Computed values

rev-vdW-DF2 run on solid Sc(C11H20NO2)3 (C11H20NO2 has SMILES COCCN=C(C)C=C([O-])C(C)(C)C), molecular crystal, space group P-1, 2 formula units per primitive cell, hypothetical packing copied from the Er analogue finished: mean Sc-O bond length = 2.163 Å, mean Sc-N bond length = 2.368 Å, shortest intermolecular C-H contact = 2.71 Å, shortest intermolecular H-H contact = 2.14 Å, shortest intermolecular O-H contact = 2.63 Å